At the MACE-MPA-0 (machine-learned potential) level, orthorhombic Fe6Ge6Mn (#71) shows a lowest q = 0 optical phonon frequency ν_opt (minus sign if imaginary) of 18.59 cm⁻¹.
According to HSE06, monoclinic Sn3Te4 (#12) has a lowest q = 0 optical phonon frequency ν_opt (minus sign if imaginary) of 20.64 cm⁻¹.
According to rVV10, monoclinic As2C2F12N2Te4 (#14) (pressurized to 2 GPa) has a lowest q = 0 optical phonon frequency ν_opt (minus sign if imaginary) of 21.89 cm⁻¹.
At the PBEsol level, Cd8SeTe7 (Pmm2) shows a lowest q = 0 optical phonon frequency ν_opt (minus sign if imaginary) of 27.60 cm⁻¹.